Q: What does r2SCAN meta-GGA give for BaGa4O7 [P6_3/m, no. 176]?
A: The average linear thermal expansivity at room temperature is 6.2 ppm/°C, the average linear thermal expansion coefficient between 300 and 1000 K is 7.6 ppm/°C, the mean linear CTE at room temperature (full QHA) is 6.3 ppm/°C, the average Gruneisen parameter at room temperature is 1.10, the rate of pressure rise with temperature at constant volume at room temperature is 2.7 MPa/K and the relative volume increase due to zero-point motion is 0.68 % of volume.

Task: estimate the r2SCAN meta-GGA result for Ca4As2S [I-42d, no. 122].
Answer: largest longitudinal piezoelectric stress constant 0.38 C/m2, maximum d_33 over all directions 7.9 pC/N, highest piezoelectric d constant for shear deformation 24.5 pC/N, magnitude of d_h 0.0 pC/N, piezoelectric voltage constant g_33 maximized over crystal orientation 44.9 mV m/N and max. coupling kt² 1.1 %

Task: estimate the r2SCAN+rVV10 and r2SCAN result for BaAg2TiSe3S [P1, no. 1] (remark: signs depend on the cell's orientation).
Answer: piezoelectric modulus e21 0.01 C/m2, piezoelectric modulus e22 0.05 C/m2, piezoelectric modulus e23 -0.07 C/m2, piezoelectric modulus e24 -0.02 C/m2, piezoelectric modulus e25 0.03 C/m2 and piezoelectric modulus e26 0.22 C/m2

Q: What does r2SCAN and HSE06 give for brannerite-type copper metavanadate [C2/m, no. 12]?
A: The band center of the strongest IR absorption is 523 cm^-1, the integrated molar absorption coefficient of the strongest IR band is 4379 km/mol, the total infrared intensity is 11534 km/mol and the highest polar longitudinal optical phonon frequency is 989 cm^-1.